{"compound": "a-Al2O3 (7.2 OH/nm²)", "system": "reaction [C2H3O2]* + WF6 → F* + [C2H3O2]WF5* at a full inhibitor layer of acetic acid (bound by AcOH + OH* → C2H3O2* + H2O; 5.4 per nm²), lateral cell area 1.11 nm², under 10 Pa of gas", "method": "transition-state theory on ωB97M-V//r2SCAN+rVV10", "remark": "not checked against measurements; an unconfirmed saddle; one patch of a glass that a learned potential made; other bonds change too; the reference layer relaxed to a lower form; the slab has a lower form; with estimated vibrations", "Arrhenius activation energy of the reaction from the adsorbed state (400 °C) [eV]": 1.44, "log10 of the rate constant of the reaction from the adsorbed state in s⁻¹ (400 °C)": 2.5, "log10 of the reverse rate constant in s⁻¹ (400 °C)": 6.6, "log10 of the forward rate per site in s⁻¹, ignoring the reverse reaction (400 °C)": -8.2}